Ag1 Ba12 Pt5 [C2/m, monoclinic]
functional: r2SCAN+rVV10
volume per atom: 45.4 Å³/atom